{"compound": "CH3CH2CHC(ads) → CH3CHCHC(ads) + H(ads) on the Mo(110) surface", "method": "optB88-vdW//rev-vdW-DF2", "remark": "not checked against measurements", "reaction energy with each species adsorbed separately [eV]": -0.46}
{"compound": "surface reaction CHC(O)NC_ads → CNCO_ads + CH_ads over Ru(10-15)", "method": "r2SCAN+rVV10//rev-vdW-DF2", "remark": "not checked against measurements", "reaction energy with each species adsorbed separately [eV]": -0.43}
{"compound": "amorphous SiO2 film surface with an areal OH density of 4.1/nm²", "system": "reaction [C5H9O2]* + HfCl4 → Cl* + [C5H9O2]HfCl3 at a full inhibitor layer of pivalic acid (bound by tBuCOOH + OH* → C5H9O2* + H2O; 2.8 per nm²), 1.45 nm² of surface per supercell", "method": "rev-vdW-DF2//r2SCAN+rVV10", "remark": "not checked against measurements; one patch of a glass that a learned potential made; the slab has a lower form", "energy change of reaction from isolated reactants to adsorbed products [eV]": -0.63, "net reaction energy with reactants and products at infinite separation [eV]": 0.19}